terbium magnesium germanide (Tb<sub>2</sub>MgGe<sub>2</sub>) in P4/mbm / r²SCAN (remark: metallic, and in good metals electrons carry most of the heat) / κ<sub>e</sub> (Wiedemann–Franz, 300 K) 19 W/m-K / B/G 1.28 / longitudinal wave velocity 4.72 km/s / shear sound velocity 2.92 km/s / average speed of sound 3.22 km/s / Debye temperature T<sub>D</sub> 340 K / minimal lattice thermal conductivity (k<sub>min</sub>) 0.74 W/m-K
iridium zinc silicide (Ir<sub>2</sub>ZnSi) in Fm-3m / r²SCAN / average Bader charge of Ir -0.92 e / average Bader charge of Zn 0.68 e / average Bader charge of Si 1.16 e